Computed values

Q: What does r2SCAN+rVV10 give for the (101) surface of K8Ag8Mg8HfSn7O32 (P1)?
A: The surface energy is 1.04 J/m2.

Task: estimate the r2SCAN+rVV10 result for a (110)-oriented Ag2Hg2SbZr15 surface (P42/m, no. 84).
Answer: surface energy 2.01 J/m2

Task: estimate the DFT (r2SCAN) result for a (0001)-oriented Fe3Ga2 surface (R-3m, no. 166).
Answer: surface energy 1.36 J/m2

Q: What does DFT (r2SCAN) give for the (0001) surface of FeAl2Si (P63/mmc) (no spin)?
A: The surface energy is 1.70 J/m2.

Task: estimate the r2SCAN+rVV10 result for the (001) surface of PtRuP8F24 (Amm2) (remark: perhaps lowered by a distortion).
Answer: surface energy 0.16 J/m2

Q: What does r2SCAN+rVV10 give for a (101)-oriented ClI2La surface (P21/m, no. 11)?
A: The surface energy is 0.21 J/m2.

Task: estimate the r2SCAN+rVV10 result for a (010)-oriented AsNi2Sn surface (Pbcm, no. 57) (non-spin-polarized).
Answer: surface energy 1.33 J/m2

Task: estimate the DFT (r2SCAN) result for a (011)-oriented In2O5Te surface (Pnma, no. 62) (remark: perhaps lowered by a distortion).
Answer: surface energy 0.55 J/m2

Q: What does DFT (r2SCAN) give for a (001)-oriented Pt3RhSb4 surface (P2/m, no. 10)?
A: The surface energy is 0.67 J/m2.

Q: What does DFT (r2SCAN) give for the (10-10) surface of Zr4TlC2 (P63/mmc)?
A: The surface energy is 1.94 J/m2.

Task: estimate the DFT (r2SCAN) result for a (10-11)-oriented Mn6NaO18Sr5 surface (P63/mcm, no. 193).
Answer: surface energy 1.19 J/m2

Q: What does DFT (r2SCAN) give for a (11-20)-oriented CuHoO4Zn2 surface (P-3m1, no. 164)?
A: The surface energy is 1.06 J/m2.

Q: What does r2SCAN+rVV10 give for a (0001)-oriented InSSi surface (R-3m, no. 166)?
A: The surface energy is 0.13 J/m2.

Q: What does DFT (r2SCAN) give for the (100) surface of MgNbIrZn (F-43m)?
A: The surface energy is 2.10 J/m2.

Q: What does r2SCAN+rVV10 give for a (112)-oriented AgNaSnTe2 surface (P4/nmm, no. 129)?
A: The surface energy is 0.43 J/m2.

Task: estimate the DFT (r2SCAN) result for a (001)-oriented LuO3Rh surface (Pnma, no. 62).
Answer: surface energy 1.89 J/m2